Computed values

## bare AlN (10$\bar{1}$0) substrate, surface Al atom (bonded to 3 N, and to O of the adsorbate; level with the adsorbate-free surface's top heavy atom) beside intact adsorbed MoO2Cl2, 1.08 nm⁻² coverage
r2SCAN+rVV10 results
remark: partly dissociated, with a bond stretched by over 18%; at best metastable, as a reacted form is lower
minimum Al–N bond length: 1.78 Å
largest bond length d(Al–N): 1.90 Å
bond length between surface Al and adsorbate O: 1.84 Å